First-principles data

1. Ti2CSi (Pmc21): r2SCAN+D3(BJ) density of states within about 0.2 eV of the Fermi level 0.217 states/eV per atom
2. Cr3Al (Pm-3n, No. 223), constrained to the Cr3Si lattice: r2SCAN density of states within about 0.2 eV of the Fermi level 0.636 states/eV per atom, largest spin moment on one atom 0.000 μB
3. platinum digermanide (Pnnm, No. 58), (001) in-plane biaxial strain of +2%, no out-of-plane cell relaxation: r2SCAN+SOC density of states within about 0.2 eV of the Fermi level 0.363 states/eV per atom
4. Ta5Al (Cmmm, No. 65): optB88-vdW density of states within about 0.2 eV of the Fermi level 0.930 states/eV per atom
5. Rh2NiIn4 (I4/mmm, No. 139): HISS density of states within about 0.2 eV of the Fermi level 0.317 states/eV per atom
6. BiSbAs2 (R3m, No. 160): r2SCAN+D3(BJ) density of states within about 0.2 eV of the Fermi level 0.152 states/eV per atom
7. TiRu3 (Pm-3m), on the lattice of TiCo3: r2SCAN density of states within about 0.2 eV of the Fermi level 0.776 states/eV per atom, mean Fermi velocity 6.136 10⁵ m/s
8. NiTa7 (P4/mmm, No. 123), constrained to the TiTa7 lattice: HISS density of states within about 0.2 eV of the Fermi level 0.688 states/eV per atom
9. HfMoSi (P-62m, No. 189): AM05 density of states within about 0.2 eV of the Fermi level 1.015 states/eV per atom
10. SrCu2GeSi (I4mm, No. 107), constrained to the SrAg2GeSi lattice: rev-vdW-DF2 density of states within about 0.2 eV of the Fermi level 0.371 states/eV per atom
11. Hf2AlSi2 (Immm, No. 71), (010) plane strained biaxially by +0.8%: r2SCAN density of states within about 0.2 eV of the Fermi level 0.394 states/eV per atom, energy relative to the unstrained cell 1.780 meV/atom, mean in-plane stress, positive in tension 2.084 GPa
12. SrTaN2 (R-3m): WC density of states within about 0.2 eV of the Fermi level 0.338 states/eV per atom, mean Fermi velocity 5.818 10⁵ m/s
13. WTaSi2C4 (P3m1): HSE06 density of states within about 0.2 eV of the Fermi level 0.260 states/eV per atom
14. HfMoS3Te (P3m1, No. 156): rev-vdW-DF2 density of states within about 0.2 eV of the Fermi level 0.202 states/eV per atom
15. Pd4Ni (I4/mmm, No. 139), +2% strain applied along the [110] axis: LDA (VWN) density of states within about 0.2 eV of the Fermi level 1.801 states/eV per atom, spin polarisation near the Fermi level -33.19 %, largest spin moment on one atom 0.837 μB
16. MgPt6Cu (Fm-3m, No. 225): SG4 (remark: doubtful) density of states within about 0.2 eV of the Fermi level 0.809 states/eV per atom
17. Nb2Ta2CN3 (P3m1): r2SCAN density of states within about 0.2 eV of the Fermi level 0.488 states/eV per atom
18. TaCuSi2 (P4/nmm, No. 129), constrained to the HfCuSi2 lattice: BLYP density of states within about 0.2 eV of the Fermi level 0.239 states/eV per atom
19. ZrTiMoLi (F-43m, No. 216): HSE06 density of states within about 0.2 eV of the Fermi level 0.564 states/eV per atom, mean Fermi velocity 4.339 10⁵ m/s
20. CaCu2Si (P6_3/mmc, No. 194): r2SCAN density of states within about 0.2 eV of the Fermi level 0.328 states/eV per atom
21. kesterite CNTS: r2SCAN density of states within about 0.2 eV of the Fermi level 0.452 states/eV per atom, spin polarisation near the Fermi level -68.30 %, largest spin moment on one atom 1.124 μB
22. CaAlF6 (Fm-3m, No. 225), +1.5% strain applied along the [111] axis: LDA density of states within about 0.2 eV of the Fermi level 1.272 states/eV per atom, energy relative to the unstrained cell 0.154 meV/atom, uniaxial stress, positive in tension 0.231 GPa
23. TaMo2Mn (Immm): PBEsol density of states within about 0.2 eV of the Fermi level 0.686 states/eV per atom, mean Fermi velocity 5.198 10⁵ m/s, shear modulus (Hill average) 106.8 GPa, Young's modulus (Hill average) 282.2 GPa, Poisson's ratio (Hill average) 0.321, longitudinal speed of sound in a polycrystal 5.790 km/s
24. MgZnPbSnSe4 (P2/m, No. 10), constrained to the MgZnPbSnS4 lattice: PBEsol density of states within about 0.2 eV of the Fermi level 0.076 states/eV per atom